Crystal & Space group & Theory & Fermi-level DOS projected onto Y 4d orbitals (per eV per Y atom) & Fermi-level DOS projected onto Sn 5s orbitals (per eV per Sn atom) & Fermi-level DOS projected onto Sn 5p orbitals (per eV per Sn atom) \\
\hline
Y-Mg-Sn compound Y₆Mg₅Sn & Cmmm, no. 65 & r²SCAN & 1.40 & 0.011 & 0.21 \\